DFT results

Crystal  System  Theory  Remark  Energy barrier for permeation from the gas phase to the highest saddle point on the most favourable path through the glass [eV]  E_a for diffusion (highest transition state on the easiest route through the glass vs. the most stable site) [eV]
amorphous SiO2 of low density  one N2 molecule, at one cell's bottleneck, in a ring of 8 Si and 8 O atoms, centred 2.37 Å from the nearest atom of the undisturbed glass, closest contact N to O 2.64 Å  r2SCAN on r2SCAN+rVV10 geometries  not checked against measurements; the glass is a bond-switching model  0.73  0.79
Si₂₇C₁₈O₄₅H₅₄ model of porous organosilicate glass (SiCOH) with two methyls for every three silicon atoms  one Kr atom, at one supercell's bottleneck, with a closest Kr–H contact of 2.95 Å and its centre 2.49 Å from the nearest atom of the empty host  PBE0-D3(BJ) on r2SCAN+rVV10 geometries  not checked against measurements; the glass is a bond-switching model  -0.12  0.12